Computed values

compound; symmetry; case; functional; remark; conduction-band effective mass [m₀]; measured
BaSe; P6_3/mmc, hexagonal; -; HSE; -; 0.54; -
CBr4N2S3; Pna21; at 1 GPa; r²SCAN+D3(BJ); doubtful: two programs disagree under rVV10; 5.01; -
W3S2Se2Te2; P3m1, trigonal; at 1 gigapascals; rev-vdW-DF2; -; 0.57; -
GaB4As3PSb; P1, triclinic; -; mTASK; doubtful; 0.29; -
Se; C222_1, orthorhombic; -3% [010] uniaxial strain, lateral dimensions fixed; LDA; -; 0.86; -
AgZnCdTlS4; Aem2, orthorhombic; -; r²SCAN; -; 0.11; -
C4Br4S3; P-1, triclinic; -; LDA; doubtful; 1.70; -
Rb4ZnCdGeSn; Cm, monoclinic; -; GGA-PBEsol; -; 0.43; -
CdP2; Pna21; at 4 GPa; vdW-DF-cx; -; 0.48; -
Li3PSe4; Pmn2_1, orthorhombic; -2.4% biaxial strain in (010), no Poisson relaxation; HSE; doubtful; 0.60; -
Mg2CuAlS4; I-42m, tetragonal; -; HSE; -; 0.25; -
Mg2SeTe; Cm, monoclinic; Cm ordering; AK13; -; 0.38; -
CdSbO2F; P2_1/m, monoclinic; +1% strain applied along the [010] axis; r²SCAN+D3(BJ); -; 1.29; -
Al2GeSe; I-42d, tetragonal; (001) in-plane biaxial strain of -1.6%; r²SCAN+D3(BJ); -; 0.33; -
Sr2LuBiO6; C2/m, monoclinic; (010) in-plane biaxial strain of +1.6%; GGA-PBEsol; doubtful; 0.48; -
CO2-III; Cmce, orthorhombic; +2.4% [100] uniaxial strain, lateral dimensions fixed; rev-vdW-DF2; -; 0.73; -
BaSrAl4O8; P-31m, trigonal; -; GGA-PBEsol; -; 0.39; -
Te2Se; P63mc; +1.5% uniaxial strain along [0001]; LDA; -; 0.11; -
2H-GaP; -; at 4 gigapascals; GLLB-SC; -; 0.32; GaP (F-43m) at ambient pressure: electron mass 0.35 m_e (298 K)
NaAlSSe; R3m; -; TASK; -; 0.42; -
BaSeI; Immm, orthorhombic; -; GGA-PBEsol; -; 0.82; -
Ba2SbAsO6; Cm, monoclinic; -; BLYP; -; 0.38; -
BaSr2Ti3O9; P-3m1, trigonal; (0001) in-plane biaxial strain of +2.4%; mBJ; -; 0.82; -
KAuCdTe2; P2/c; -; mBEEF; doubtful: it relaxed to a cell whose proportions differ from the given one's by over 8%; 0.39; -